First-principles data

According to PBEsol, Ga$_{2}$Al$_{2}$PAs$_{3}$ (space group P3m1) has a computed band gap of 1.09 eV.
At the HSE03 level, TaPtAl (space group I4mm) shows a density of states within about 0.2 eV of the Fermi level of 0.278 states/eV per atom and a mean Fermi velocity of 4.464 10⁵ m/s.